Calculated properties

NiCp2 adsorbed on Si(111), with one H on each top Si atom (coverage 0.87 per nm², intact) was studied in r²SCAN+rVV10, where its closest nonbonded contact between adsorbate Ni and surface H equals 3.24 Å.